Computed values

[PET-OMat-S (machine-learned potential)] In5P4Sb (I-4): single-crystal elastic constant C44 = 37.20 GPa, Poisson's ratio from the Hill-averaged bulk and shear moduli = 0.269, estimated Vickers hardness (empirical correlation) = 4.270 GPa, longitudinal wave velocity of the polycrystalline aggregate = 4.304 km/s, polycrystalline shear wave velocity = 2.421 km/s, elastic Debye temperature θD = 263.4 K